Task: estimate the r2SCAN+rVV10 result for a single Ag adatom on a pseudomorphic Ag overlayer one atomic layer thick on Ru(0001) (remark: not checked against measurements; the added element's arrangement is assumed).
Answer: E<sub>a</sub> for hopping along the fast-diffusion direction 0.041 eV

Q: What does hybrid DFT (HSE06) give for a substitutional Sc impurity at the B site in h-BN in No. 194?
A: The shortest Sc–N bond length, q = +1 is 1.94 angstrom, the Δr(Sc) from the lattice site, q = +1 is 1.20 angstrom, the shortest Sc–N bond length, q = 0 is 1.94 angstrom, the Δr(Sc) from the lattice site, q = 0 is 1.02 angstrom, the shortest Sc–N bond length, q = -1 is 1.96 angstrom and the Δr(Sc) from the lattice site, q = -1 is 1.06 angstrom.

Q: What does r2SCAN on HSE06 geometries give for a N interstitial in m-ZrO<sub>2</sub> (charge 0, spin 1/2, about C1 symmetry, nucleus: Zr with 7 O at 2.05 to 2.35 Å and 1 N at 2.74 Å, 2.74 Å from the atom with the most spin) (remark: this charge is never the stable one)?
A: The quadrupolar coupling constant of ⁹¹Zr is -40.4 MHz and the atomic spin population (Voronoi partitioning) is 0.004 electrons.

Task: estimate the rev-vdW-DF2//r2SCAN+rVV10 result for the reaction O-H* + MoO2Cl2 → O-MoO2Cl* + HCl at a full inhibitor layer of pivalic acid (bound by tBuCOOH + OH* → C5H9O2* + H2O; 3.6 per nm²), less one molecule per cell, on a-Al<sub>2</sub>O<sub>3</sub> with a surface OH coverage of 7.2 per nm² (A = 1.11 nm² per cell) (remark: not checked against measurements; one patch of a glass that a learned potential made; the slab has a lower form).
Answer: reaction energy to the fully separated products, referenced to the separated reactants -0.05 eV